Calculated properties

Ga3PAsSb in P3m1
functional: DFT-PBE
theoretical bandgap energy: 0.00 eV